Compound	Symmetry	Case	Functional	Remark	Result	experimental value
Sc2GeSe5	R-3m	-	r2SCAN+rVV10	-	heat of formation -1.2 eV/atom	-
AlMn3As3	C2221, #20	-	r2SCAN+rVV10	-	computed bandgap energy 0.6 eV	-
orthorhombic germanium monosulfide	Pnma, #62	-	r2SCAN+rVV10	-	heat of formation -0.3 eV/atom	formation enthalpy -69 kJ/mol (298 K)
WVLaKO6	R-3, #148	(11-20) slab	r²SCAN	-	specific surface energy 1.3 J/m2	-
Ga2Co3Mn6Ti6Si	P-3m1, #164	-	r²SCAN	-	mass density 6.50 g cm⁻³; formation energy ΔE_cp relative to the most competing phases 104 meV per atom; cohesive energy per atom 4.30 eV/atom; DOS at E_F 0.57 per eV per atom	-
Ru2CaGe2	I4/mmm, #139	-	r²SCAN	-	magnetic moment 0.0 μ_B/atom	-
In2SiS5	Pc, #7	-	r2SCAN+rVV10	-	mass density 3.53 g cm⁻³; formation energy ΔE_cp relative to the most competing phases 27 meV per atom; cohesive energy per atom 3.93 eV/atom	-
rubidium cyanate	Pbcm, #57	(102) slab	r2SCAN+rVV10	-	specific surface energy 0.3 J/m2	-
SrLa2MnO6	Pmmn	-	r2SCAN+U	-	volume 14 A^3/atom	-
CeCsSiSe4	P212121, #19	-	r2SCAN+rVV10	the magnetic order is undecided	largest atomic magnetic moment 1.01 μ_B; saturation magnetisation μ_0M_s 0.05 T; energy advantage of parallel spin alignment over the best alternative arrangement 0.0 meV per magnetic atom	-
BiTlO4	P21/c, #14	-	r2SCAN, at 300 K with vibrations	-	V(300 K) from r2SCAN with phonon contributions 14.36 A^3/atom	-
IrGe	Pnma, #62	(010) slab	r²SCAN	-	specific surface energy 1.7 J/m2	-